| compound | symmetry | system | theory | remark | result |
|---|---|---|---|---|---|
| O-deficient, Zn-doped monoclinic Hf0.5Zr0.5O2 (P21/c), 3.12% of cation sites holding Zn and 1.56% of O sites empty for charge neutrality | - | clamped to the polar phase's (111) plane at +2% biaxial strain, in its own lowest orientation, one quasi-random Zr16Hf15ZnO63 cell | LDA | not checked against measurements | total energy difference with respect to the Pca2_1 ferroelectric film -14.3 meV per formula unit |
| monoclinic HfO2 | P21/c | Ti on Hf's site next to interstitial H, net spin 0 μB at charge -1 and 1 μB at charge -2, in a metastable form at charge -1 | HISS | one charge is never the lowest (negative U); the pair isn't bound at some charges | ΔQ in the one-dimensional configuration coordinate diagram (-1/-2) 1.75 amu^½ Å; maximum ionic displacement between the -1 and -2 charge states 0.14 Å |
| amorphous phase of Ta3N5 | - | reaction Ta-N + CH3OH → Ta-OCH3 + H-N of one molecule with one Ta-N bond, at one 2.11 Å bond picked for a low transition state, with the attacked Ta bonded to 6 N, and the leaving N to 4 Ta at angles of 95°, 119° and 148° to the bond, with the molecule beside it, before it reacts | r²SCAN+rVV10 | a learned potential made the glass; other bonds change too | Ta–N distance for the scissile bond (attacked to departing atom) 2.15 Å; distance between the attacked Ta and the O of the molecule 2.20 Å; distance between the O of the molecule and the transferred H 1.04 Å; d(N_leaving–H_transferred) 2.29 Å |
| low-density amorphous InGaZnO4 (5.24 g/cm³) | - | nearest metal to an H on metal at an O vacancy holding one H (charge -1; with two electrons trapped on metals) | r²SCAN ΔSCF | not checked against measurements; a learned potential made the glass; some sites may ionize in a larger cell; most sites are probably less stable than at charge +1 | 1σ spread of the Zn 2p core-level binding-energy shift over 12 sites where that atom is Zn 0.34 eV |
| a shorted capacitor of polar (Pca21) Hf0.5Zr0.5O2 (111) between Ir(111) electrodes | - | 6 cation planes thick, ordered alloy, fcc Ir strained to fit the film, abrupt single-domain model, polarization counted from cubic fluorite, polarized from bottom to top, with one O vacancy just under cation plane 3 from the bottom (by its place in the cubic fluorite), on a site that is fourfold in the bulk, one per 45 Å², neutral cell, planes counted from the interface that the polarization points away from | r²SCAN+rVV10 | not checked against measurements | Fermi-level-referenced band shift from the defect at cation plane 1 -0.15 eV; Fermi-level-referenced band shift from the defect at cation plane 2 -0.33 eV; Fermi-level-referenced band shift from the defect at cation plane 3 -0.82 eV; Fermi-level-referenced band shift from the defect at cation plane 4 -0.62 eV; Fermi-level-referenced band shift from the defect at cation plane 5 -0.35 eV; Fermi-level-referenced band shift from the defect at cation plane 6 -0.11 eV |
| single Cl adatom on monolayer h-BN | - | - | HSE06+D3(BJ)//r²SCAN+rVV10 | not checked against measurements | ΔE_ads from the free atom (negative = exothermic) -0.503 eV |
| Cl at the Σ17 (530)[001] STGB in bcc W | - | substituting for W 1.4 Å from the boundary plane, one solute atom per 0.88 nm² | r2SCAN | this method missed its lab check; the solute relaxes over 1 Å off that site | dopant or impurity segregation energy, bulk W substitutional site as zero (negative if trapped) -2.37 eV |
| Nb | #229 | Cr solute substituting for Nb at the edge dislocation with Burgers vector 1/2⟨111⟩, Burgers vector 1/2⟨111⟩, line along ⟨112⟩, glide plane (110), one defect per 8.0 Å of line | r²SCAN on PBEsol geometries | this method missed its lab check in other metals; relaxed with another moment than this method's | defect–dislocation interaction energy, with attraction counted as positive 0.45 eV |
| second transition structure in the aqueous cleavage of the silicon-silicon bond of Si(OH)3-SiH(SiH3)2 (a cluster model of silicon) by F⁻ | - | 3 further explicit waters, etchant at 1 mol/L, associative path; at this point: Si-Si breaks | ωB97M-V/SMD//B3LYP-D4 | - | Wiberg bond index (WBI) for the Si-Si bond to the departing group 0.48; intrinsic atomic orbital (IAO) charge on the Si center 1.78 e; IAO charge q(Si) of the leaving atom -0.35 e |
| amorphous mixed oxide of indium, gallium and zinc in the atomic proportions 2:1:3 | - | Ga atom (bonded to 4 O at 1.82 to 1.87 Å), defect-free, quenched sample 5 | r2SCAN | such values missed their lab check; a learned potential made the glass | gallium-71 quadrupolar coupling C_Q -16.6 MHz; quadrupole asymmetry parameter η 0.71 |
| the reaction Si2H6* → SiH3SiH2* + H* on Si-terminated NbSi2(10-12) precovered with 7.8 CH3 per nm² | - | 1.53 nm² cell | r²SCAN+rVV10//rev-vdW-DF2 | the same calculation in rev-vdW-DF2 missed its lab check on clean surfaces' barriers; the surface itself rearranges; the layer rearranges into a higher form than its reference, and a lower one may exist; may include a further rebuilding of the surface; any barrier to entering the layer is left out; only an estimate, as no saddle converged | energy of the activated complex relative to the reactant in the gas phase -0.20 eV |
| the reaction Hf(N(CH3)2)4(g) + SiH3CH3(g) → HfSi(s) + 4 CH3NCH2(g) + 3 H2(g) + CH4(g) | - | - | rev-vdW-DF2 | this method missed its lab check, putting depositions too far uphill | reaction energy without zero-point or thermal corrections 4.63 eV; Gibbs reaction energy at 200 °C, all gases at 1 bar each 0.21 eV; Gibbs reaction energy at 300 °C, all gases at 1 bar each -0.57 eV; Gibbs reaction energy at 400 °C, all gases at 1 bar each -1.36 eV |
| the reaction H2* → 2 H* on Ir(111) precovered with 5.8 N per nm² | - | 1.03 nm² cell | harmonic transition-state theory on rev-vdW-DF2 | this method missed its lab check on clean surfaces' barriers; the saddle is mainly another motion than the bond's breaking | base-10 logarithm of the per-site reverse rate constant in s⁻¹ at 300 °C and unit coverages 7.6; log10 of the reactive sticking probability at 300 °C, assuming no blocking by the layer -0.2 |
| bare Au(111) surface | - | band of the antisymmetric C-H stretch of CH3 bonded to N (4 modes per cell) at the reacting site after the step SiMe3(NMe2) → SiMe3* + NMe2*, 1.2 nm² cell | r²SCAN+rVV10 | not checked against measurements; the real surface's full reconstruction is left out; the product may have lower forms | absolute IR intensity A per cell (E-field perpendicular to the surface) 24 km/mol |
| anatase (TiO2) | - | Y(Ti)–N(O) complex, charge +1, spin 1/2, about Cs symmetry, nucleus: Y with 5 O at 2.12 to 2.26 Å and 1 N at 2.42 Å, part of the defect, 2.42 Å from the atom with the most spin | HSE06 | - | ∫(ρ↑ − ρ↓) dV over the atom's Voronoi cell 0.004 electrons; s-orbital spin population in the atom's PAW sphere -0.001 electrons; atomic p spin population ρ_p (PAW sphere) -0.002 electrons; N_d↑ − N_d↓ in the atom's PAW sphere 0.002 electrons; N_f↑ − N_f↓ in the atom's PAW sphere 0.001 electrons |
| α-quartz GeO2 | #152 | Y(Ge)–Y(Ge) complex, charge -1, spin 1/2, about C1 symmetry, nucleus: O with 1 Ge at 1.81 Å, with the most spin | PBEsol on HSE06 geometries | this charge is never the stable one | isotropic part of the ¹⁷O hyperfine tensor -23.5 MHz; anisotropic part b of the ¹⁷O hyperfine interaction (A∥ = a_iso + 2b) -118 MHz; ¹⁷O C_Q -12.1 MHz; ∫(ρ↑ − ρ↓) dV over the atom's Voronoi cell 0.798 electrons |
| interstitial carbon at the coincidence interface joining Si-terminated CoSi2(111) and Ta-terminated WC-type TaN(0001) | - | one solute atom per 0.86 nm², matched at 7:12 surface cells, rotated by 10.9°, TaN strained by -2.2% and -2.2% | r2SCAN | not checked against measurements; an idealized interface, with no sites tried inside the TaN; it's nearly two separate defects in one place; the conductor would break within itself first | free-surface segregation energy from its most stable form, which pushes one Co off its site into an interstice, in bulk CoSi2 (negative if bound) (solute on the CoSi2 fracture surface) -1.05 eV |
| the transition state for diffusion of P into the Al-terminated Al3Ti(110) surface | - | 1.4 P atoms/nm², between its most stable site up to 2.15 Å deep and that 2.15 to 5 Å deep | rev-vdW-DF2 | the saddle leads to a state with a displaced host atom | lower transverse-mode frequency of phosphorus in the rigid-lattice approximation 279 1/cm; vibrational wavenumber of P in the frozen host (upper of two modes normal to the path) 328 1/cm |
| amorphous mixed oxide of indium, gallium and zinc in the atomic proportions 2:3:1 | - | Ga atom (bonded to 4 O; 3.76 Å from the defect) at interstitial H (charge -1; as H on metal; nearest metals In at 1.7 Å, Zn at 2.7 Å, Zn at 2.9 Å, Ga at 3.3 Å and Ga at 3.8 Å) | r2SCAN | such values missed their lab check; a learned potential made the glass; usually not the lowest form at this charge; includes a lasting rearrangement of the glass | gallium-71 quadrupolar coupling C_Q 21.1 MHz; quadrupole asymmetry parameter η 0.32 |
| SiO2(101) surface (α-cristobalite) bearing 4.9 OH/nm² as single silanols | - | reaction O-TaCl4* + AlEt3 → O-TaEtCl3* + AlEt2Cl (ligand swap with a co-reactant; following O-H* + TaCl5 → O-TaCl4* + HCl; the grafted Ta is bonded to one O and one OH of the surface), 1.63 nm² cell | HSE06-D3(BJ)//r²SCAN+rVV10 | not checked against measurements; a lower path may exist | transition-state energy relative to the adsorbed state 0.36 eV; TS energy vs. separated reactants -1.04 eV; reverse reaction barrier relative to the adsorbed product state 0.82 eV; effective energy barrier including the desorption step (largest climb from any state to any later state) 1.42 eV |
| gaseous SnMe3(OCH2CF3) | - | name: trimethyl(2,2,2-trifluoroethoxo)tin | binary-encounter-Bethe (BEB) theory on G0W0 levels//ωB97X-D3(BJ) | not checked against measurements | total cross section for ionization by electron impact at 70 eV 21.8 Å²; total cross section for ionization by electron impact at 100 eV 21.9 Å²; total cross section for ionization by electron impact at 200 eV 18.2 Å²; total cross section for ionization by electron impact at 500 eV 11.1 Å²; total cross section for ionization by electron impact at 1000 eV 6.81 Å² |
| amorphous InZnO_x (In/Zn = 1/2) | - | O atom (bonded to 1 In and 3 Zn; to 4 Zn without the defect; 2.81 Å from the defect) at an O vacancy holding one H (charge +1; as H on metal; the missing O was bonded to 2 In and 2 Zn; nearest metals Zn at 1.9 Å, In at 2.0 Å, Zn at 2.3 Å, In at 2.4 Å and Zn at 3.3 Å) | r2SCAN | not checked against measurements; a learned potential made the glass; without the cell's charged background, about 0.2 eV higher per unit of positive charge; with the core hole its sign may differ | initial-state oxygen 1s core-electron binding energy minus its mean value in the film without defects 0.08 eV; initial-state O 1s core-level shift (CLS) from the same atom's binding energy in the pristine structure 0.16 eV |
| HfO2(-111) (monoclinic, fluorinated surface, 18.3 F/nm²) | - | reaction HfBr2* + 2 F* → Hf vacancy + HfF2Br2(g) at a top Hf atom (originally bonded to 6 F; already out on the surface, 6.3 Å from its lattice site), in a rebuilt form of the surface, 1.31 nm² cell | RPBE//r²SCAN+rVV10 | not checked against measurements; the surface has many rebuilt forms, and lower ones may exist; the surface is metastable, as it has a lower form | etch product desorption energy 0.99 eV |
| a shorted capacitor of polar (Pca21) Hf0.5Zr0.5O2 (111) between Pt(111) electrodes | - | 6 cation planes thick, ordered alloy, fcc Pt strained to fit the film, abrupt single-domain model, polarization counted from cubic fluorite, polarized from bottom to top, with one O vacancy just under cation plane 2 from the bottom (by its place in the cubic fluorite), on a site that is fourfold in the bulk, one per 45 Å², neutral cell, planes counted from the interface that the polarization points away from | r²SCAN+rVV10 | not checked against measurements; an electrode reconstructed | mean QTAIM charge of the cations in cation plane 1 2.58 e; mean QTAIM charge of the cations in cation plane 2 2.66 e; mean QTAIM charge of the cations in cation plane 3 2.68 e; mean QTAIM charge of the cations in cation plane 4 2.67 e; mean QTAIM charge of the cations in cation plane 5 2.67 e; mean QTAIM charge of the cations in cation plane 6 2.58 e |
| gaseous TeO2 | - | name: tellurium dioxide | G0W0@ωB97X-D3(BJ)//ωB97X-D3(BJ) | not checked against measurements | electron binding energy of occupied level 2, numbered downward from the highest with degenerate levels taken together 11.3 eV; electron binding energy of occupied level 3, numbered downward from the highest with degenerate levels taken together 13.4 eV; electron binding energy of occupied level 4, numbered downward from the highest with degenerate levels taken together 13.7 eV; electron binding energy of occupied level 5, numbered downward from the highest with degenerate levels taken together 13.8 eV; electron binding energy of occupied level 6, numbered downward from the highest with degenerate levels taken together 19.3 eV; electron binding energy of occupied level 7, numbered downward from the highest with degenerate levels taken together 28.7 eV |
| Si-Cl cleavage reaction between the OH⁻ anion and halogen-etched silicon in aqueous media (cluster model: Si(SiH3)3-Cl) | - | no further explicit waters, etchant at 1 mol/L, direct path with no adduct | PBE0-D3(BJ)/SMD//B3LYP-D4 | this method missed its lab check; rough, as its top isn't a saddle; with so few waters the barrier may be far off | largest free energy barrier at 25 °C measured from the reactants or any preceding minimum 24.6 kJ/mol; log10(k_Eyring/s⁻¹) per bond at 25 °C with 1 mol/L etchant 8.5 |
| reaction SiCH3* → CH3* + Si* on Si-terminated TaSi2(10-12) precovered with 11.8 Si per nm² | - | 1.53 nm² cell | harmonic transition-state theory on RPBE//rev-vdW-DF2 | the surface itself rearranges; the barrier may be too high, as the path starts above the reactants' lowest state | 200 °C forward rate constant, log10(k/s⁻¹) -8.6; 300 °C forward rate constant, log10(k/s⁻¹) -4.8; 400 °C forward rate constant, log10(k/s⁻¹) -2.2; base-10 logarithm of the per-site reverse rate constant in s⁻¹ at 300 °C and unit coverages -8.2 |
| first intermediate in the aqueous cleavage of the Si-O bond of Si(CH3)2(OH)-OSiH3 (a cluster model of a low-k organosilicate) by HF with HCl | - | 3 further explicit waters, etchant at 1 mol/L, its parts already together, associative path; at this point: adduct | B3LYP-D4/C-PCM | - | Si–O distance to the leaving group 1.711 Å; d(Si–F) of the new bond 1.710 Å; ∠(new bond, bond to LG) 92 ° |
| cyclo[C(CH)CCCHCH]* → CHC(C)CHCHC* on Al-terminated Ni2Al3(10-11) | - | - | RPBE//rev-vdW-DF2 | the saddle has no imaginary mode on a rigid slab; the barrier may be too low, as DFT didn't follow the whole path | E_TS − E_IS, with the adsorbed reactant as initial state 1.34 eV |
| an N vacancy near the interface of SiO2 on the polar faces of Al0.25Ga0.75N | - | 5.8 Å into the Al0.25Ga0.75N from interface 2, the N face, (000-1), of Al0.25Ga0.75N against SiO2, at a site bonded to 2 Al + 2 Ga | HSE06 | one site in one model; includes a wider rearrangement of the stack; this method missed its lab check | 0/-1 CTL referenced to the VBM of amorphous SiO2 4.45 eV; trap depth below the conduction band of amorphous SiO2, 0/-1 transition 3.02 eV |
| amorphous InZnO_x (In/Zn = 1/3) | - | O atom (bonded to 1 In and 3 Zn; 2.80 Å from the defect) at interstitial H (charge +1; as a hydroxyl; nearest metals Zn at 2.3 Å, Zn at 2.4 Å, In at 2.7 Å, Zn at 2.9 Å and Zn at 3.2 Å) | LAK on r²SCAN geometries | such values missed their lab check; a learned potential made the glass; includes a lasting rearrangement of the glass | ¹⁷O quadrupolar coupling constant C_Q 2.17 MHz |
| TiN | #225 | cleavage along a (100) plane doped with Cl at N sites, 2.79 Cl per nm² or 1 per 4 primitive cells of the plane, neutral cell, cut between atomic planes 2.12 Å apart, with Ti and N outermost on both sides | PBEsol on rescaled r²SCAN geometries | not checked against measurements | change in rigid work of separation per Cl atom relative to the pure crystal -1.40 eV; rigid-block cohesive strength estimated at the separation of maximum traction in r2SCAN 27.7 GPa; relative change in maximum cleavage stress with respect to the pristine crystal, estimated at the separation where the r²SCAN traction peaks -17.4 % |